Simulation summary

According to HSE06, Li2HgZnSb2 in P-4m2 has an enthalpy of formation of -0.40 eV per atom. At the r2SCAN+D4 level, Si2IBr in P3m1 shows a density of 3.74 g/cm3 and a signed distance to the hull of all other phases (positive above) of 93 meV per atom. According to r2SCAN, Lu(SeO3)F in P21/m has an enthalpy of formation of -2.54 eV per atom. At the r2SCAN+rVV10 level, TlSbAs4S2 in Pc shows a maximum eigenvalue of the hole effective-mass tensor of 2.29 m_e, a VB1–VB2 splitting at the VBM of 0.29 eV, a minimum interband spacing to the next-higher band over near-edge electron states of 0.07 eV, a minimum splitting between the top two valence bands near the VBM of 0.00 eV and a mean valence-band hole mass parallel to the layers of 0.96 m_e. At the PBE, for the best-conducting or the mean polarisation level, ThPt2Al2 in I4/mmm (wavelength: 633, thickness: 10) shows an energy ħω_pl of the lowest plasma resonance (highest-conductivity or mean polarisation) of 15.02 eV. At the r2SCAN+rVV10 level, NaLi4InO4 in C2/m shows an enthalpy of formation of -1.94 eV per atom. According to PET-OMAD, harmonic (on a structure that the potential relaxed and DFT didn't), CsAgTe in P4/nmm (element: Ag) has a lowest zone-center optical phonon frequency (MLIP, imaginary shown as negative) of 16 cm⁻¹, a highest Γ-point phonon frequency without LO-TO splitting (machine-learning potential) of 114 cm⁻¹, a MLIP-predicted frequency of the softest cell-doubling mode (negative for an unstable mode) of 13 cm⁻¹, a largest imaginary phonon frequency from a machine-learning potential (given as negative, 0 if none) of 0 cm⁻¹, a maximum phonon frequency (machine-learning potential) of 119 cm⁻¹ and an average phonon frequency from a machine-learning interatomic potential of 70 cm⁻¹. At the PBEsol level, YBCO (Ba2YCu3O7) shows a spin polarization of the current (negative for minority spin) of 0.0 %.